| crystal | space group | method | avg. Im ε_inter for λ from 800 to 2500 nm |
|---|---|---|---|
| Sc3PdGa3Si2 | P-62m | DFT (r2SCAN) | 24 |
| Au6InGa | P4/mmm | DFT (r2SCAN) | 23 |